[HSE06] β-Ga₂O₃ [C2/m], vacancy–Zr complex (V(O)–Zr(Ga)), with the Ga site 6-coordinated by O (⟨d⟩ = 2.00 Å) and the O site 3-coordinated by Ga (⟨d⟩ = 1.87 Å), net spin moment 0 μ_B at q = +1, 1 μ_B at q = 0 (remark: the pair isn't bound at some charges; the host also self-traps holes; such energies were too low in their lab check): vertical photoluminescence energy for hole capture at charge 0 = 2.88 eV
[HSE06] monoclinic HfO₂ [P2₁/c], Cu–La complex (Cuᵢ–La(Hf)), total magnetization (μB): 1 for q = -1, 0 for q = -2 (remark: one charge is never the lowest (negative U); the host also self-traps holes; such energies were too low in their lab check): vertical photoluminescence energy for hole capture at charge -2 = 3.82 eV
[HSE06] alpha-Al₂O₃ [R3̄c], Na substituting for Al, total magnetization (μB): 3 for q = +1, 2 for q = 0 (remark: the spin is unsure; such energies were too low in their lab check): photon energy of vertical emission on electron capture at charge +1, if radiative = 6.04 eV, vertical optical transition energy for hole ionization at q = +1 = 2.07 eV
[HSE06] Si, Ni–Ga complex (Niᵢ–Ga(Si)), total magnetization (μB): 1 for q = 0, 0 for q = -1 (remark: such energies were too low in their lab check): photon energy of vertical emission on electron capture at charge 0, if radiative = 0.34 eV, vertical defect-to-conduction-band transition energy, initial charge -1 = 0.57 eV, vertical photoluminescence energy for hole capture at charge -1 = 0.57 eV, vertical optical transition energy for hole ionization at q = 0 = 0.80 eV
[r2SCAN] cubic Y₂O₃, Y vacancy, Y sublattice position coordinated by 6 O atoms, mean separation 2.28 Å, total spin magnetization 0 μB (charge state -1), 1 μB (charge state -2), metastable state of the -1 defect (remark: one charge is never the lowest (negative U); a lower electronic state was found; such energies were too low in their lab check): photon energy of vertical emission on electron capture at charge -1, if radiative = 4.00 eV
[DD-r2SCAN] 4H-SiC [P6₃mc], vacancy–N complex (V(C)–N(C)), C(h) and C(k) sites, total magnetization 1 μ_B (q = +2) and 0 μ_B (q = +1) (remark: a lower electronic state was found; the pair isn't bound at some charges; such values missed their lab check): photon energy of vertical emission on electron capture at charge +2, if radiative = 1.20 eV, vertical defect-to-conduction-band transition energy, initial charge +1 = 2.75 eV, vertical photoluminescence energy for hole capture at charge +1 = 0.75 eV, vertical optical transition energy for hole ionization at q = +2 = 2.30 eV